- single Co adatom on a 1.5% biaxially compressed Co(0001) surface: RPBE d_min(adatom–Co) at the lowest-energy adsorption site 2.28 Å, vertical distance above the outermost atom of the clean surface, at the minimum-energy site 1.76 Å, Bader charge at the most stable site 0.08 e, absolute value of the Hirshfeld-projected spin moment on the adatom, most stable site 2.16 μB, ΔE_hcp-fcc -0.088 eV